Simulation summary

cubic TiCr₂ in Fd3̄m, #227 (+3% equibiaxial strain in (001)) was studied in revTPSS, where its electronic density of states near the Fermi level (within about 0.2 eV) equals 0.572 states/eV per atom, its strain energy equals 18.67 meV/atom and its average in-plane normal stress (+ tensile, − compressive) equals 7.748 GPa. N in P63/mmc (+1.5% uniaxial strain along [11-20]) was studied in HSE06+D3, where its lowest optical phonon frequency at Γ (imaginary shown as negative) equals -42.98 cm^-1.